DFT results

Formula, Symmetry, Case, Theory, Remark, Result
KMnCl3 (potassium manganese trichloride), P4/mbm, -, TPSS, not the ground state, magnetization M 1.00 Bohr magnetons per atom
orthorhombic perovskite barium metatitanate, -, "Gd replacing Ti, 1 of 8 replaced", r2SCAN, doubtful, cell spin magnetic moment 7.335 Bohr magnetons; maximum spin magnetic moment on a single atom 6.795 Bohr magnetons
Pb5SnS6, C2/m, "(010) surface, 18.7 Å film", r2SCAN, -, electron affinity χ 3.86 eV
SnTaS2Se2, P-3m1, "neutral Sn-on-Ta antisite, 24-atom simulation cell", optB88-vdW, -, average DOS within approximately ±0.4 eV of the Fermi level 0.261 states/eV per atom
ZnSiSb2, I-42d, "(110) surface, 6.4 Å film", HSE06, doubtful: it includes the strain energy of another functional's geometry, E_surf 0.61 J/m²
SnRh2YMgSi, C2/m, -, LDA, -, average DOS within approximately ±0.4 eV of the Fermi level 0.479 states/eV per atom
Y4SiPTeSe, P2/m, -, HSE06, -, average DOS within approximately ±0.4 eV of the Fermi level 0.227 states/eV per atom; G_VRH 49.34 GPa; aggregate Young's modulus Y (VRH) 121.2 GPa; ΔH_mix relative to Y4SiPSe2 (P2/m) and Y4SiPTe2 (P2/m) 15.28 meV/atom; νH 0.229; polycrystalline longitudinal elastic wave velocity vl 5.236 km/s
V3GaC, Cmcm, -, optPBE-vdW, -, average DOS within approximately ±0.4 eV of the Fermi level 0.703 states/eV per atom
β-LiSn, I41/amd, "(001) surface, 10.7 Å film", r2SCAN+SOC, doubtful: it includes the strain energy of another functional's geometry, E_surf 0.66 J/m²
MgZr2Pt, P4mm, "neutral Pt-on-Mg antisite, 32-atom cell, from the pure elements", r2SCAN, -, E_form -1.39 eV
InLuO3, Pnma, -, vdW-DF2, doubtful: it includes the strain energy of another functional's geometry, ΔEf -2.70 eV/atom
Ta3TiC2Sn2, P3m1, "(11-20) surface plane, thickness t = 8.0 Å", PBEsol, -, vacuum work function 4.05 eV
PtPdRb2O4, Amm2, "(010) surface plane, thickness t = 12.1 Å", r2SCAN, -, vacuum work function 3.71 eV
tetragonal silicon(IV) sulfide, I-42d, "Sn replacing Si, 1 of 16 replaced", HSE06, -, "a 5.624 Å; lattice parameter c 8.732 Å; doped-site bond distance d_avg, averaged over the 4 nearest neighbours 2.397 Å; per-atom volume change ΔV/V0 1.837 %"
Mo5V6Ti, -, "(010)-oriented film, t_film ≈ 13 Å, surface ∥ parent {110}_cubic", LDA, -, average DOS within approximately ±0.2 eV of the Fermi level 1.117 states/eV per atom
Hf3Ti4N7, R-3m, "Pb substituting for Hf (site 2 of 2), 16.7% Pb", r2SCAN, -, per-atom volume change ΔV/V0 6.059 %
VCsSSe2, P-1, -, PET-OMat-S (machine-learned potential), without LO-TO splitting, highest-frequency Γ mode without LO–TO splitting 433 cm^-1
Al3AgNi2, P3m1, -, optB86b-vdW, -, average DOS within approximately ±0.4 eV of the Fermi level 0.492 states/eV per atom
Al2InSb3, Cc, "(010) surface plane, thickness t = 13.3 Å", PBEsol, -, E_surf 0.54 J/m²
Sn2CuZnO6, R3, -, PBEsol, -, magnetization M 0.10 Bohr magnetons per atom
PtSr2H6, Cmce, "neutral H interstitial, 36-atom simulation cell", r2SCAN+rVV10, doubtful, cell spin magnetic moment 0.333 Bohr magnetons; maximum spin magnetic moment on a single atom 0.091 Bohr magnetons
MnK2GeF6, R-3, "In replacing Ge, 1 of 4 replaced", PBEsol+DMFT, -, long-time d-shell moment in the paramagnet (maximum over sites) 4.898 Bohr magnetons; maximum equal-time d-shell moment 4.908 Bohr magnetons
Ca2RhPt3Sn4, P-4m2, "neutral Pt vacancy (4-fold site), 30-atom cell", r2SCAN, -, average DOS within approximately ±0.4 eV of the Fermi level 0.438 states/eV per atom
AlRh3, P4/mbm, "neutral Al-on-Rh antisite (12-fold site), aluminum-rich, 32 atoms/cell", optPBE-vdW, doubtful: it includes the strain energy of another functional's geometry, E_form -1.40 eV
SnLa4SbSe2, P2/m, "neutral La vacancy (next to 1 Sb, 3 Se and 2 Sn), 32-atom simulation cell", PBEsol, -, average DOS within approximately ±0.4 eV of the Fermi level 0.454 states/eV per atom
fluorite-type PtSn2, Fm-3m, "Cd substituting for Pt, 1 in 8", HSE06, doubtful, substitution energy E_sub 2.73 eV
Zr3Ni4Si4, Immm, -, PBEsol, -, mean atomic volume 14.0 Å³ per atom
Al5W, P6_322, -, optB86b-vdW, -, average DOS within approximately ±0.4 eV of the Fermi level 0.191 states/eV per atom
CoRuLaB2, I-4m2, "(100) surface plane, thickness t = 11.3 Å", r2SCAN+rVV10, -, average DOS within approximately ±0.2 eV of the Fermi level 0.497 states/eV per atom
Zr3N2, R3m, "(11-20) surface plane, thickness t = 8.0 Å", HISS, -, average DOS within approximately ±0.2 eV of the Fermi level 0.405 states/eV per atom
ZnPd6Si, I4/mmm, "(100) surface plane, thickness t = 8.1 Å", rev-vdW-DF2, doubtful: it includes the strain energy of another functional's geometry, E_surf 1.55 J/m²
ordered Hf0.5Ti0.5O2, I4_1md, -, PBE0, -, G_VRH 109.0 GPa; aggregate Young's modulus Y (VRH) 282.4 GPa; ΔH_mix relative to TiO2 (P42/mnm) and HfO2 (P42/mnm) 25.46 meV/atom; νH 0.295; polycrystalline longitudinal elastic wave velocity vl 7.303 km/s; polycrystalline transverse sound velocity 3.938 km/s